DFT results

[vdW-DF] orthorhombic silver aluminate, Ag-site Na, substitution level 1/8 (remark: doubtful: it includes the strain energy of another functional's geometry): substitution energy = -2.88 eV
[DFT (PBEsol)] Cd₃Tl₂Sb₃ [P1̄, #2], Cd-site Al (3-fold site), substitution level 1/12: substitution energy = 0.31 eV
[r²SCAN+rVV10] Au₂Zn₃ [P3̄m1, #164], Au-site Pd, substitution level 1/18: substitution energy = -0.42 eV
[r²SCAN+rVV10] TiTaCo₃Cu [R3m, #160], Ti-site Zr, substitution level 1/4: substitution energy = 0.07 eV
[DFT (PBEsol)] Pd₂Sn₄Sb [R3̄m, #166], Pd-site Cu, substitution level 1/8: substitution energy = 1.11 eV
[DFT (PBEsol)] PtNi2Al3 [Pmmm], Ga substituting for Al (next to 6 Al, 6 Ni and 2 Pt), 1 in 12: substitution energy = 0.61 eV
[DFT (PBEsol)] CuAsSe [Pnma, #62], As-site Ge, substitution level 1/8: substitution energy = -0.26 eV
[SevenNet-0 (machine-learned potential)] CrMn₂Si [Fm3̄m, #225], Mn-site Co, substitution level 1/16: substitution energy = 0.03 eV
[DFT (PBEsol)] gamma-titanium aluminide, Ti-site Ta, substitution level 1/16: substitution energy = 0.29 eV
[WC] ordered AlP₀.₇₅As₀.₂₅ [P3m1, #156], As-site Si, substitution level 1/4 (remark: doubtful: it includes the strain energy of another functional's geometry): substitution energy = 2.03 eV
[DFT-LDA] Ca3GeS4 [Pmm2], Te substituting for S (next to 2 Ca and 4 Ge), 1 in 16 (remark: doubtful: it includes the strain energy of another functional's geometry): substitution energy = 1.12 eV
[r²SCAN+SOC] Y₅Ge₃ [P6₃/mcm, #193], Y-site Hf (8-fold site), substitution level 1/20 (remark: doubtful: it includes the strain energy of another functional's geometry): substitution energy = 0.87 eV